First-principles data

## Pt2VO6 (C2/m)
r2SCAN+U results
magnetisation: 0.05 T
lead of parallel spins over the best other order: -5 meV per magnetic atom

## FeAl (P4/mmm)
DFT (r2SCAN) results
magnetisation: 0.00 T
size of the spin polarisation at Fermi level: 0.00 %
lead of parallel spins over the best other order: -180 meV per magnetic atom

## triclinic CuGd₃O₆ (P1̄, No. 2)
r2SCAN+U results
magnetisation: 0.00 T
lead of parallel spins over the best other order: -3 meV per magnetic atom

## Be4IrO7 (F-43m)
DFT (r2SCAN) results
magnetisation: 0.00 T